Calculated properties

Within r²SCAN+U, Ca2V3O8 (C2/m, monoclinic) is found to have a D_calc of 3.83 g/cm^3 and an energy relative to the most stable decomposition products of 23 meV/atom.

Within r²SCAN, half-Heusler ZrPdGe is found to have a D_calc of 7.78 g/cm^3, an energy relative to the most stable decomposition products of 98 meV/atom and a cohesive energy of the solid of 5.41 eV per atom.

MgB2O4 (Pbcn, orthorhombic) was studied in r²SCAN, where its D_calc equals 2.69 g/cm^3, its energy relative to the most stable decomposition products equals 69 meV/atom and its cohesive energy of the solid equals 6.33 eV per atom.

Sc5CS4 (I4/m, tetragonal) was studied in r²SCAN, where its D_calc equals 3.60 g/cm^3, its energy relative to the most stable decomposition products equals 23 meV/atom, its cohesive energy of the solid equals 5.86 eV per atom and its DOS at the Fermi level equals 0.44 per eV per atom.